[r2SCAN-D4/SMD//B3LYP-D4 with no outer waters] the aqueous conversion of [Zn(H3SiO4)(OH)(H2O)4] (octahedral, singlet, ligand bound by 1 O, protonated at O ×3) to [Zn(H3SiO4)(OH)(H2O)3] (trigonal bipyramidal, singlet, ligand bound by 1 O, protonated at O ×3), balanced by liquid water; ligand, in any protonation state: silicate (remark: not checked against measurements): standard free energy change ΔG° at 25 °C = 3.3 kJ/mol
[PBEsol on rescaled r2SCAN geometries] an extra F atom in amorphous Ti35Si22N43, mean over cells, most stable site half filled in equilibrium with ideal F2 gas (remark: not checked against measurements; the glass itself settled at a site, which makes this unsure; a learned potential made the glass): base-10 logarithm of the gas pressure in bar at 25 °C = -130.3, base-10 logarithm of the gas pressure in bar at 100 °C = -102.4, base-10 logarithm of the gas pressure in bar at 400 °C = -53.2
[r2SCAN + a Boltzmann size-effect model] ScRu2 (space group P63/mmc), (10-10) single crystal, in-plane transport perpendicular to [-12-10], fully diffuse surface scattering (p = 0) (remark: not checked against measurements; its bulk resistivity comes from a calculation that missed its lab check): ρ_film (5 nm, 295 K) = 49.4 μΩ cm, ρ_film (10 nm, 295 K) = 47.1 μΩ cm, ρ_film (20 nm, 295 K) = 45.9 μΩ cm
[transition-state theory on rev-vdW-DF2//r2SCAN+rVV10 (no better than guessing on published processes)] bare W(110) versus AlN(0001), with NH2 on three in four of the top Al atoms and NH3 on the rest, initial uptake of tetrakis(dimethylamido)hafnium after the inhibitor (dimethylamino)trimethylsilane (100 Pa; a layer with a one-molecule gap in each cell wherever it stays), 10 Pa precursor partial pressure (remark: this method missed its lab check on sticking probabilities; first steps on ideal surfaces, not a film's selectivity; this approach missed its lab check on selectivity; uptake on W(110) may be too high): log10 of the uptake selectivity for W(110) over AlN (ratio of rates) at 150 °C = 11.4, log10 of the uptake selectivity for W(110) over AlN (ratio of rates) at 250 °C = 10.8, log10 of the uptake selectivity for W(110) over AlN (ratio of rates) at 350 °C = 10.4
[B3LYP-D4/C-PCM with no outer waters] aqueous [Cu(H2O)4]⁺, tetrahedral, singlet: distance from the most positive H to its bonded O atom = 0.970 Å, zero point energy E_ZP = 247.7 kJ/mol, symmetric Cu–L stretch frequency (harmonic) = 277 cm-1, copper coordination number (CN) = 4
[r2SCAN meta-GGA] Ir (space group Fm-3m), in tension along [100], other stresses relaxed: transverse strain ε_[010] under an applied tensile strain of 1% = -0.3 %, transverse strain ε_[010] under an applied tensile strain of 2.5% = -0.7 %, transverse strain ε_[010] under an applied tensile strain of 5% = -1.2 %, transverse strain ε_[010] under an applied tensile strain of 7.5% = -1.8 %, transverse strain ε_[010] under an applied tensile strain of 10% = -2.3 %
[r2SCAN meta-GGA] MoP (space group P-6m2), suspended (10-10)-oriented film, 1.12 nm in thickness,, 8 atomic layers thick, different top and bottom surfaces, ordered adsorption of H (9.7 atoms/nm²) on the P-terminated top only, conduction along [0001] at 300 K, resolved by projecting onto atom-centered spheres: ballistic conductance projected onto layer 6 from the top (Mo), normalised to the total = 14.6 %, ballistic conductance projected onto layer 7 from the top (P), normalised to the total = 1.9 %, ballistic conductance projected onto layer 8 from the top (Mo), normalised to the total = 28.2 %
[LC-ωPBE-D3(BJ)/SMD//B3LYP-D4 with no outer waters] aqueous half-reaction [CrO2(OH)2] + 2 H2O + 3 H⁺ + 3 e⁻ ⇌ [Cr(OH)3(H2O)3] (remark: the same calculation in ωB97M-V/SMD missed its lab check; the method's mean absolute error on like measurements is 0.44 V): standard reduction potential on the SHE scale = 1.23 V